Calculated properties

| compound | theory | shortest center-to-ligand Y-S distance [Å] | maximum centre–ligand Y–S bond distance [Å] | q_IAO of the central Y [e] | central-atom Y charge from Bader charge analysis [e] | interatomic distance between the two central atoms [Å] |
|---|---|---|---|---|---|---|
| gaseous [Y(SH)3]2 | PBE0-D3(BJ) | 2.556 | 2.784 | 1.05 | 2.01 | 3.163 |